3.0×10²¹ cm⁻³ Mn-doped SiC (polytype 4H, P63mc, Si-site dopant fraction 6.25%), neutral dopant in a periodic supercell, quasi-cubic site with 4 C neighbors, undoped r2SCAN lattice parameters, 3m site symmetry, without SOC / DFT-r2SCAN (remark: not checked against measurements; another form is close in energy, and other methods may prefer it) / calculated mean energy of the second-lowest spin-majority Mn d level within the gap, measured from the valence-band maximum 1.93 eV / calculated bottom of the second-lowest majority-spin Mn d level in the gap (above the valence band edge) 1.74 eV / calculated top of the second-lowest majority-spin Mn d level in the gap (above the valence band edge) 2.17 eV / filling of the second majority-spin Mn d level in the gap, counted from the bottom 0.0 % / share on Mn of the second-lowest majority-spin Mn d level in the gap 45 %